Simulation summary

Calculations on the elementary step SiHN(C(CH<sub>3</sub>)(NCH<sub>3</sub>))(CH<sub>3</sub>)* → SiN(C(CH<sub>3</sub>)(NCH<sub>3</sub>))(CH<sub>3</sub>)* + H* on the (111) surface of rhodium with harmonic transition-state theory on optB88-vdW//rev-vdW-DF2 (remark: the same calculation in rev-vdW-DF2 missed its lab check on barriers; no saddle, as the path falls straight to the products) yield a base-10 logarithm of the forward reaction rate constant in s⁻¹ at 200 °C of 11.7, a base-10 logarithm of the forward reaction rate constant in s⁻¹ at 300 °C of 11.9, a base-10 logarithm of the forward reaction rate constant in s⁻¹ at 400 °C of 12.0 and a common logarithm of the rate constant of the back reaction in s⁻¹ per site, at 300 °C and unit coverages of 10.0.
With harmonic transition-state theory on optB88-vdW//rev-vdW-DF2, we obtain for the splitting of surface-bound Si<sub>2</sub>H<sub>6</sub> into adsorbed SiH<sub>3</sub>SiH<sub>2</sub> and one hydrogen adatom on the silicon-terminated (112) face of tetragonal MoSi<sub>2</sub> precovered with 12.1 oxygen atoms per square nanometer (periodic surface cell of 1.24 square nanometres) (remark: the same calculation in rev-vdW-DF2 missed its lab check on clean surfaces' barriers; the surface itself rearranges; the layer has a lower arrangement that the search missed; may include a further rebuilding of the surface) a base-10 logarithm of the forward reaction rate constant in s⁻¹ at 200 °C of -0.2, a base-10 logarithm of the forward reaction rate constant in s⁻¹ at 300 °C of 2.1, a base-10 logarithm of the forward reaction rate constant in s⁻¹ at 400 °C of 3.7 and a common logarithm of the rate constant of the back reaction in s⁻¹ per site, at 300 °C and unit coverages of 2.3.
Calculations on the elementary step Si(CH<sub>3</sub>)<sub>3</sub>* + * → Si(CH<sub>3</sub>)<sub>2</sub>* + CH<sub>3</sub>* on Ru(0001) with harmonic transition-state theory on rev-vdW-DF2 (remark: this method missed its lab check on barriers) yield a base-10 logarithm of the forward reaction rate constant in s⁻¹ at 200 °C of 10.9, a base-10 logarithm of the forward reaction rate constant in s⁻¹ at 300 °C of 11.2, a base-10 logarithm of the forward reaction rate constant in s⁻¹ at 400 °C of 11.4 and a common logarithm of the rate constant of the back reaction in s⁻¹ per site, at 300 °C and unit coverages of 5.9.
Calculations on the reaction AlH(Cp)* → AlH* + (Cp)* on Al-terminated Al3Ti(110) with harmonic transition-state theory on optB88-vdW//rev-vdW-DF2 (remark: the same calculation in rev-vdW-DF2 missed its lab check on barriers; the saddle has no imaginary mode on a rigid slab) yield a base-10 logarithm of the forward reaction rate constant in s⁻¹ at 200 °C of 6.5, a base-10 logarithm of the forward reaction rate constant in s⁻¹ at 300 °C of 7.7, a base-10 logarithm of the forward reaction rate constant in s⁻¹ at 400 °C of 8.5 and a common logarithm of the rate constant of the back reaction in s⁻¹ per site, at 300 °C and unit coverages of 10.0.
With harmonic transition-state theory on optB88-vdW//rev-vdW-DF2, we obtain for the F-transfer step from adsorbed ZnF<sub>2</sub> to the W(110) surface, ZnF<sub>2</sub>* → ZnF* + F* (remark: the same calculation in rev-vdW-DF2 missed its lab check on barriers; an adsorbate has partly split; no saddle, as the path falls straight to the products) a base-10 logarithm of the forward reaction rate constant in s⁻¹ at 200 °C of 11.8, a base-10 logarithm of the forward reaction rate constant in s⁻¹ at 300 °C of 11.8 and a base-10 logarithm of the forward reaction rate constant in s⁻¹ at 400 °C of 11.8.
Calculations on the surface reaction MoON(ads) → MoO(ads) + N(ads) on the Mo/N termination of β-Mo<sub>2</sub>N(001) with harmonic transition-state theory on RPBE//rev-vdW-DF2 yield a base-10 logarithm of the forward reaction rate constant in s⁻¹ at 200 °C of 1.1, a base-10 logarithm of the forward reaction rate constant in s⁻¹ at 300 °C of 3.2, a base-10 logarithm of the forward reaction rate constant in s⁻¹ at 400 °C of 4.7 and a common logarithm of the rate constant of the back reaction in s⁻¹ per site, at 300 °C and unit coverages of 5.8.
Calculations on the reaction MoCp(CO)2(NO)* → MoCp(CO)(NO)* + CO* on Mo(110) precovered with 4.6 H per nm² (periodic surface cell of 1.75 square nanometres) with harmonic transition-state theory on optB88-vdW//rev-vdW-DF2 (remark: the same calculation in rev-vdW-DF2 missed its lab check on clean surfaces' barriers; may be too fast, as any rise to the separated fragments isn't counted) yield a base-10 logarithm of the forward reaction rate constant in s⁻¹ at 200 °C of 7.7, a base-10 logarithm of the forward reaction rate constant in s⁻¹ at 300 °C of 8.7, a base-10 logarithm of the forward reaction rate constant in s⁻¹ at 400 °C of 9.4 and a log10 of the reactive sticking coefficient at 300 °C, neglecting site blocking by the layer of 0.0.
With harmonic transition-state theory on optB88-vdW//rev-vdW-DF2, we obtain for the reaction Ni(EtCp)2* + H* → Ni(EtCp)* + EtCpH* on Ni/Si-terminated NiSi(111) (EtCpH: 1-ethylcyclopentadiene) (remark: the same calculation in rev-vdW-DF2 missed its lab check on barriers; the path may rise further; only an estimate, as no saddle converged) a log10 of the forward rate constant in s⁻¹ at 200 °C, per site at unit coverages of -5.8, a log10 of the forward rate constant in s⁻¹ at 300 °C, per site at unit coverages of -2.4, a log10 of the forward rate constant in s⁻¹ at 400 °C, per site at unit coverages of -0.1 and a common logarithm of the rate constant of the back reaction in s⁻¹ per site, at 300 °C and unit coverages of -20.3.
Calculations on the surface reaction CH<sub>3</sub>C(O)CHC(CH<sub>2</sub>)O(ads) + O(ads) → CH<sub>2</sub>C(O)CHC(CH<sub>2</sub>)O(ads) + OH(ads) on Co(0001) with harmonic transition-state theory on r2SCAN+rVV10//rev-vdW-DF2 (remark: the same calculation in rev-vdW-DF2 missed its lab check on barriers; the barrier may be too low, as DFT didn't follow the whole path) yield a log10 of the forward rate constant in s⁻¹ at 200 °C, per site at unit coverages of 3.2, a log10 of the forward rate constant in s⁻¹ at 300 °C, per site at unit coverages of 4.8, a log10 of the forward rate constant in s⁻¹ at 400 °C, per site at unit coverages of 6.0 and a common logarithm of the rate constant of the back reaction in s⁻¹ per site, at 300 °C and unit coverages of 3.3.
Calculations on the reaction CH3CCHCCH2* → CH2CCHCCH2* + H* on Sc/Si-terminated ScSi(010) (axes c < a < b) with harmonic transition-state theory on optB88-vdW//rev-vdW-DF2 (remark: the same calculation in rev-vdW-DF2 missed its lab check on barriers) yield a base-10 logarithm of the forward reaction rate constant in s⁻¹ at 200 °C of 3.1, a base-10 logarithm of the forward reaction rate constant in s⁻¹ at 300 °C of 4.8, a base-10 logarithm of the forward reaction rate constant in s⁻¹ at 400 °C of 6.0 and a common logarithm of the rate constant of the back reaction in s⁻¹ per site, at 300 °C and unit coverages of 3.6.
Calculations on TaCl<sub>5</sub>(ads) → TaCl<sub>4</sub>(ads) + Cl(ads) on Al-terminated Al<sub>3</sub>Ta(110) with harmonic transition-state theory on RPBE//rev-vdW-DF2 (remark: the program warned about an electronic state) yield a base-10 logarithm of the forward reaction rate constant in s⁻¹ at 200 °C of 9.5, a base-10 logarithm of the forward reaction rate constant in s⁻¹ at 300 °C of 10.0, a base-10 logarithm of the forward reaction rate constant in s⁻¹ at 400 °C of 10.4, a common logarithm of the rate constant of the back reaction in s⁻¹ per site, at 300 °C and unit coverages of 1.3 and a log10 of the reactive sticking probability at 300 °C of -0.2.
Calculations on *Ir(CH<sub>2</sub>CCH<sub>2</sub>) → *Ir + *CH<sub>2</sub>CCH<sub>2</sub> on Ir(111) with harmonic transition-state theory on RPBE//rev-vdW-DF2 yield a base-10 logarithm of the forward reaction rate constant in s⁻¹ at 200 °C of 5.4, a base-10 logarithm of the forward reaction rate constant in s⁻¹ at 300 °C of 6.7, a base-10 logarithm of the forward reaction rate constant in s⁻¹ at 400 °C of 7.6 and a common logarithm of the rate constant of the back reaction in s⁻¹ per site, at 300 °C and unit coverages of 9.1.
Calculations on the reaction Ti(N(CH3)2)4* → Ti(N(CH3)2)3* + N(CH3)2* on Si-terminated C54-TiSi2(111) with harmonic transition-state theory on RPBE//rev-vdW-DF2 (remark: the reactant is unbound in this method, so this means little) yield a base-10 logarithm of the forward reaction rate constant in s⁻¹ at 200 °C of 10.3, a base-10 logarithm of the forward reaction rate constant in s⁻¹ at 300 °C of 10.7 and a base-10 logarithm of the forward reaction rate constant in s⁻¹ at 400 °C of 11.1.
With harmonic transition-state theory on rev-vdW-DF2, we obtain for the reaction Ti(N(CH3)2)2(Cp)* → Ti(N(CH3)2)(Cp)* + N(CH3)2* on Al-terminated γ-TiAl(110) (remark: this method missed its lab check on barriers; the program warned about an electronic state) a base-10 logarithm of the forward reaction rate constant in s⁻¹ at 200 °C of 7.3, a base-10 logarithm of the forward reaction rate constant in s⁻¹ at 300 °C of 8.3, a base-10 logarithm of the forward reaction rate constant in s⁻¹ at 400 °C of 9.0 and a common logarithm of the rate constant of the back reaction in s⁻¹ per site, at 300 °C and unit coverages of 4.6.
With harmonic transition-state theory on rev-vdW-DF2, we obtain for the dissociation step *CH<sub>3</sub>NCCH<sub>2</sub> → *CH<sub>3</sub>N + *CH<sub>2</sub>C on the (111) facet of Al<sub>3</sub>Sc terminated by both Al and Sc (remark: this method missed its lab check on barriers) a base-10 logarithm of the forward reaction rate constant in s⁻¹ at 200 °C of 3.5, a base-10 logarithm of the forward reaction rate constant in s⁻¹ at 300 °C of 5.2, a base-10 logarithm of the forward reaction rate constant in s⁻¹ at 400 °C of 6.5, a common logarithm of the rate constant of the back reaction in s⁻¹ per site, at 300 °C and unit coverages of -0.3 and a log10 of the reactive sticking probability at 300 °C of 0.0.
Calculations on decomposition of surface-bound Nb(CH<sub>2</sub>) to Nb* and CH<sub>2</sub>* on Si-terminated NbSi<sub>2</sub> (10-12) with harmonic transition-state theory on r2SCAN+rVV10//rev-vdW-DF2 (remark: the same calculation in rev-vdW-DF2 missed its lab check on barriers) yield a base-10 logarithm of the forward reaction rate constant in s⁻¹ at 200 °C of 3.8, a base-10 logarithm of the forward reaction rate constant in s⁻¹ at 300 °C of 5.4 and a base-10 logarithm of the forward reaction rate constant in s⁻¹ at 400 °C of 6.5.
Calculations on the reaction CN* → C* + N* on Si-terminated CoSi2(111) precovered with 16.1 Si per nm² (1.12 nm² cell) with harmonic transition-state theory on optB88-vdW//rev-vdW-DF2 (remark: the same calculation in rev-vdW-DF2 missed its lab check on clean surfaces' barriers; the saddle has no imaginary mode on a rigid slab; the surface itself rearranges) yield a base-10 logarithm of the forward reaction rate constant in s⁻¹ at 200 °C of -7.7, a base-10 logarithm of the forward reaction rate constant in s⁻¹ at 300 °C of -4.4 and a base-10 logarithm of the forward reaction rate constant in s⁻¹ at 400 °C of -2.1.
Calculations on the reaction Ta(N(CH3)2)5* + H* → Ta(N(CH3)2)4* + HN(CH3)2* on Si-terminated TaSi2(10-12) with harmonic transition-state theory on r2SCAN+rVV10//rev-vdW-DF2 (remark: the same calculation in rev-vdW-DF2 missed its lab check on barriers; the saddle is only one stage's, and another may be higher; DFT didn't follow the whole path) yield a log10 of the forward rate constant in s⁻¹ at 200 °C, per site at unit coverages of 7.0, a log10 of the forward rate constant in s⁻¹ at 300 °C, per site at unit coverages of 7.9, a log10 of the forward rate constant in s⁻¹ at 400 °C, per site at unit coverages of 8.6 and a common logarithm of the rate constant of the back reaction in s⁻¹ per site, at 300 °C and unit coverages of -3.5.
Calculations on the surface reaction OH(ads) → H(ads) + O(ads) on Ni(111) with harmonic transition-state theory on optB88-vdW//rev-vdW-DF2 (remark: the same calculation in rev-vdW-DF2 missed its lab check on barriers) yield a base-10 logarithm of the forward reaction rate constant in s⁻¹ at 200 °C of 3.4, a base-10 logarithm of the forward reaction rate constant in s⁻¹ at 300 °C of 5.1, a base-10 logarithm of the forward reaction rate constant in s⁻¹ at 400 °C of 6.3 and a common logarithm of the rate constant of the back reaction in s⁻¹ per site, at 300 °C and unit coverages of 3.1.
Calculations on the reaction CH<sub>3</sub>NCH* → CH<sub>3</sub>NC* + H* on Ru/Si-terminated CsCl-type RuSi(110) with harmonic transition-state theory on optB88-vdW//rev-vdW-DF2 (remark: the same calculation in rev-vdW-DF2 missed its lab check on barriers) yield a base-10 logarithm of the forward reaction rate constant in s⁻¹ at 200 °C of 2.9, a base-10 logarithm of the forward reaction rate constant in s⁻¹ at 300 °C of 4.7, a base-10 logarithm of the forward reaction rate constant in s⁻¹ at 400 °C of 5.9 and a common logarithm of the rate constant of the back reaction in s⁻¹ per site, at 300 °C and unit coverages of 3.0.
Calculations on the elementary step CH<sub>3</sub>N(CH<sub>2</sub>)CH<sub>2</sub>C(CH<sub>2</sub>)O* + * → CH<sub>2</sub>C(CH<sub>2</sub>)O* + CH<sub>3</sub>NCH<sub>2</sub>* on Cu(111) with harmonic transition-state theory on RPBE//rev-vdW-DF2 yield a base-10 logarithm of the forward reaction rate constant in s⁻¹ at 200 °C of 3.3, a base-10 logarithm of the forward reaction rate constant in s⁻¹ at 300 °C of 5.2, a base-10 logarithm of the forward reaction rate constant in s⁻¹ at 400 °C of 6.5 and a common logarithm of the rate constant of the back reaction in s⁻¹ per site, at 300 °C and unit coverages of -0.1.
With harmonic transition-state theory on optB88-vdW//rev-vdW-DF2, we obtain for the reaction Al(C2H5)Cl2* → Al(C2H5)Cl* + Cl* on Al-terminated RuAl(100) (remark: the same calculation in rev-vdW-DF2 missed its lab check on barriers) a base-10 logarithm of the forward reaction rate constant in s⁻¹ at 200 °C of 7.9, a base-10 logarithm of the forward reaction rate constant in s⁻¹ at 300 °C of 8.8, a base-10 logarithm of the forward reaction rate constant in s⁻¹ at 400 °C of 9.4, a common logarithm of the rate constant of the back reaction in s⁻¹ per site, at 300 °C and unit coverages of 12.0 and a log10 of the reactive sticking probability at 300 °C of 0.0.
With harmonic transition-state theory on rev-vdW-DF2, we obtain for SiHN(CH<sub>3</sub>)<sub>2</sub>(ads) → SiN(CH<sub>3</sub>)<sub>2</sub>(ads) + H(ads) on Si-terminated NiSi<sub>2</sub>(111) (remark: this method missed its lab check on barriers) a base-10 logarithm of the forward reaction rate constant in s⁻¹ at 200 °C of 8.8, a base-10 logarithm of the forward reaction rate constant in s⁻¹ at 300 °C of 9.6, a base-10 logarithm of the forward reaction rate constant in s⁻¹ at 400 °C of 10.1 and a common logarithm of the rate constant of the back reaction in s⁻¹ per site, at 300 °C and unit coverages of 8.1.
With harmonic transition-state theory on optB88-vdW//rev-vdW-DF2, we obtain for the conversion of TaF<sub>2</sub>* + H* to TaF* + HF* on the N termination of ε-TaN(10-11) (remark: the same calculation in rev-vdW-DF2 missed its lab check on barriers; freeing the products takes more than this barrier; only an estimate, as no saddle converged; a reactant or product has no intact minimum) a log10 of the forward rate constant in s⁻¹ at 200 °C, per site at unit coverages of -17.2, a log10 of the forward rate constant in s⁻¹ at 300 °C, per site at unit coverages of -11.8 and a log10 of the forward rate constant in s⁻¹ at 400 °C, per site at unit coverages of -7.9.